First-principles data

Compound	System	Functional	Remark	Reactant adsorption energy (negative if bound) [eV]	Energy of the separated products relative to the separated reactants [eV]	Energy of reaction for the most favourable site examined, with reactants and products at infinite separation [eV]	ΔE (separated reactants → adsorbed products) [eV]	Energy required to desorb the volatile reaction product [eV]
(101)-oriented SiO₂ in the alpha-cristobalite phase with 4.9 surface Cl atoms per nm²	etch step (*O)SiCl3 + HCl(g) → *OH + SiCl4(g) (HCl breaking the last Si-O back bond; once the site has reacted with 2 HCl), 1.63 nm² cell	r2SCAN+rVV10	not checked against measurements	-0.21	0.47	0.40	0.07	0.40